Calculations on an extra Li atom in fluorosilicate glass (SiOF) with 7% F (charge state +1, E$_{F}$ at midgap, averaged over the lowest-energy site of each cell) with r2SCAN (remark: not checked against measurements; the glass is a bond-switching model) yield a solution energy referenced to bulk Li of -1.92 eV and a solution energy (atomic Li reference) of -3.50 eV. With PBEsol on r2SCAN geometries, we obtain for Al on N's site in Ta4N3 (I4/mmm) (an ordered alloy, the lowest of the inequivalent sites, rich limits set by the pure elements or spontaneous vacancies, ignoring other compounds) (remark: not checked against measurements) a solution energy of Al under Ta-rich conditions, relative to bulk Al of 5.70 eV and a solution energy of Al under N-rich conditions, relative to bulk Al of 7.04 eV. With PBEsol on r2SCAN geometries, we obtain for Au on N's site in Mo2N (I41/amd) (remark: not checked against measurements; the host's order may not be its lowest; the perfect host can distort, which makes this less sure) a solution energy of Au relative to bulk Au and N$_{2}$ of 7.53 eV. Calculations on an extra Al atom in fluorosilicate glass (SiOF) with 7% F (charge state +1, E$_{F}$ at midgap, averaged over the lowest-energy site of each cell) with HSE06 on r2SCAN geometries (remark: not checked against measurements; the glass is a bond-switching model) yield a solution energy (atomic Al reference) of -2.31 eV. Calculations on Ru replacing Ni in nickel monosilicide (NiSi) (Pnma, No. 62) with RPBE on r2SCAN geometries (remark: not checked against measurements) yield a defect formation energy of dissolved Ru, chemical potentials fixed by bulk Ru and bulk Ni of -0.18 eV. With DD-PBE0 on r2SCAN geometries, we obtain for an Zn atom inserted into amorphous AlN (charge state +2, E$_{F}$ at midgap, averaged over the lowest-energy site of each cell) (remark: not checked against measurements; a learned potential made the glass) a solution energy (atomic Zn reference) of -0.04 eV. With DD-PBE0 on r2SCAN geometries, we obtain for an Al atom inserted into amorphous MgSiO$_{3}$ (q = 0, average of the lowest-energy sites of the cells) (remark: not checked against measurements; a learned potential made the glass; charge or spin leaves the guest in some cells; an electronic state is unsure; the glass settled further in some cells) a solution energy (atomic Al reference) of -2.13 eV. With optB86b-vdW on r2SCAN geometries, we obtain for In replacing Sc in scandium trialuminide (Al$_{3}$Sc) (Pm$\bar{3}$m, No. 221) (chemical-potential range limited by precipitation of the pure elements or by vacancies forming spontaneously, without other compounds as competing phases) (remark: not checked against measurements) a solution energy of In under Al-rich conditions, relative to bulk In of 1.61 eV and a solution energy of In under Sc-rich conditions, relative to bulk In of 3.53 eV. Calculations on a F interstitial defect in metallic silver (Ag) (Fm$\bar{3}$m, No. 225) (ground-state site, F–Ag coordination number 6, fluorine uptake from HF with H$_{2}$ evolution) with r2SCAN (remark: not checked against measurements) yield a heat of solution without zero-point correction of 1.57 eV and a ZPE-corrected solution energy of 1.50 eV. Calculations on one He atom in borophosphosilicate glass with three B and two P to 14 Si (modelled as Si28B6P4O75) (at one cell's lowest site, centred 3.08 Å from the nearest atom of the undisturbed glass, closest contact He to O 3.08 Å) with rev-vdW-DF2 on r2SCAN+rVV10 geometries (remark: not checked against measurements; the glass is a bond-switching model) yield a solution energy E$_{sol}$ (gas-phase reference, negative = bound) of -0.06 eV. With r2SCAN, we obtain for Co replacing Ta in tantalum(IV) carbide (TaC) (Fm$\bar{3}$m, No. 225) (remark: not checked against measurements) a defect formation energy of dissolved Co, chemical potentials fixed by bulk Co and bulk Ta of 3.08 eV. With r2SCAN+rVV10, we obtain for one Xe atom in carbon-doped oxide (SiCOH) with two CH3 for every three Si (amorphous Si$_{27}$C$_{18}$O$_{45}$H$_{54}$ model) (site of lowest insertion energy in one supercell, nearest atom of the unperturbed glass 2.63 Å from its center, tightest contact Xe–H 2.97 Å) (remark: not checked against measurements; the glass is a bond-switching model) a solution energy E$_{sol}$ (gas-phase reference, negative = bound) of -0.07 eV and a zero-point energy (ZPE) contribution to the energy of solution of 0.01 eV.